Simulation summary

Within DFT (PBEsol), the (100) facet of orthorhombic IrCoNiSi6 (space group Imm2, No. 44) (7.6 Å thin film) is found to have a surface energy of 1.72 J/m^2.